First-principles data

Calculations on Sn0.79Ga0.21O1.895 glass with r2SCAN+rVV10 (remark: a learned potential made the glass) yield a mean Born effective charge of gallium of 3.16 e, a mean Born effective charge of oxygen of -2.08 e and a mean Born effective charge of tin of 4.15 e.
With r2SCAN+rVV10, we obtain for amorphous H31B27C23N19 at 2.721 g/cm³ (remark: a learned potential made the glass; the glass is under strong stress) a mean Born effective charge of boron of 1.64 e, a mean Born effective charge of carbon of -0.50 e, a mean Born effective charge of hydrogen of 0.05 e and a mean Born effective charge of nitrogen of -1.90 e.
With r2SCAN+rVV10, we obtain for SiCaYOxNy glass (Si:Ca:Y = 66:21:13, O:N = 71:29) (remark: a learned potential made the glass) a mean Born effective charge of calcium of 2.42 e, a mean Born effective charge of nitrogen of -2.23 e, a mean Born effective charge of oxygen of -1.93 e, a mean Born effective charge of silicon of 3.13 e and a mean Born effective charge of yttrium of 3.64 e.
With r2SCAN+rVV10, we obtain for amorphous Ti33Pb28Nb20Si19 oxide (remark: a learned potential made the glass; the cells have voids) a mean Born effective charge of niobium of 5.77 e, a mean Born effective charge of oxygen of -2.38 e, a mean Born effective charge of lead of 3.12 e, a mean Born effective charge of silicon of 3.73 e and a mean Born effective charge of titanium of 4.67 e.
Calculations on amorphous In77Ga17Sn6 oxide with r2SCAN+rVV10 (remark: a learned potential made the glass) yield a mean Born effective charge of gallium of 3.01 e, a mean Born effective charge of indium of 3.28 e, a mean Born effective charge of oxygen of -2.14 e and a mean Born effective charge of tin of 4.00 e.
With r2SCAN+rVV10, we obtain for Hf0.59Al0.24Ta0.17O1.965 glass (remark: a learned potential made the glass) a mean Born effective charge of aluminum of 3.06 e, a mean Born effective charge of hafnium of 4.96 e, a mean Born effective charge of oxygen of -2.37 e and a mean Born effective charge of tantalum of 5.79 e.
Calculations on Ga26Ge12Te62 glass with r2SCAN+rVV10 (remark: a learned potential made the glass) yield a mean Born effective charge of gallium of 2.30 e, a mean Born effective charge of germanium of 2.09 e and a mean Born effective charge of tellurium of -1.39 e.
Calculations on Ta0.52Ba0.19Ga0.17Ge0.12O1.985 glass with r2SCAN+rVV10 (remark: a learned potential made the glass) yield a mean Born effective charge of barium of 2.86 e, a mean Born effective charge of gallium of 3.21 e, a mean Born effective charge of germanium of 3.59 e, a mean Born effective charge of oxygen of -2.23 e and a mean Born effective charge of tantalum of 5.59 e.
Calculations on amorphous Sb25Ge13Se37Te25 with r2SCAN+rVV10 (remark: a learned potential made the glass) yield a mean Born effective charge of germanium of 2.47 e, a mean Born effective charge of antimony of 3.02 e, a mean Born effective charge of selenium of -2.01 e and a mean Born effective charge of tellurium of -1.37 e.
With r2SCAN+rVV10, we obtain for SiAlOxNy glass (Si:Al = 53:47, O:N = 63:37) (remark: a learned potential made the glass) a mean Born effective charge of aluminum of 2.76 e, a mean Born effective charge of nitrogen of -2.22 e, a mean Born effective charge of oxygen of -1.88 e and a mean Born effective charge of silicon of 3.19 e.
Calculations on amorphous Sc29Ti27Zr25La19 oxide with r2SCAN+rVV10 (remark: a learned potential made the glass) yield a mean Born effective charge of lanthanum of 4.33 e, a mean Born effective charge of oxygen of -2.54 e, a mean Born effective charge of scandium of 3.84 e, a mean Born effective charge of titanium of 4.63 e and a mean Born effective charge of zirconium of 5.08 e.
With r2SCAN+rVV10, we obtain for Ge21P9Se70 glass (remark: a learned potential made the glass) a mean Born effective charge of germanium of 2.39 e, a mean Born effective charge of phosphorus of 1.44 e and a mean Born effective charge of selenium of -0.90 e.
Calculations on amorphous Sb29Ge8Se53Te10 with r2SCAN+rVV10 (remark: a learned potential made the glass) yield a mean Born effective charge of germanium of 2.64 e, a mean Born effective charge of antimony of 3.17 e, a mean Born effective charge of selenium of -1.92 e and a mean Born effective charge of tellurium of -1.14 e.
Calculations on glassy Si–Na–P–B–O (19.1 at.% Si, 7.4 at.% Na, 5.9 at.% P, 4.4 at.% B and 63.2 at.% O) with r2SCAN+rVV10 (remark: a learned potential made the glass) yield a mean Born effective charge of boron of 2.22 e, a mean Born effective charge of sodium of 1.10 e, a mean Born effective charge of oxygen of -1.55 e, a mean Born effective charge of phosphorus of 3.25 e and a mean Born effective charge of silicon of 3.18 e.
Calculations on amorphous Ta54Ti36Bi10 oxide with r2SCAN+rVV10 (remark: a learned potential made the glass) yield a mean Born effective charge of bismuth of 4.58 e, a mean Born effective charge of oxygen of -2.62 e, a mean Born effective charge of tantalum of 6.46 e and a mean Born effective charge of titanium of 5.12 e.
Calculations on amorphous La51Ti49 oxide with r2SCAN+rVV10 (remark: a learned potential made the glass) yield a mean Born effective charge of lanthanum of 4.29 e, a mean Born effective charge of oxygen of -2.52 e and a mean Born effective charge of titanium of 4.51 e.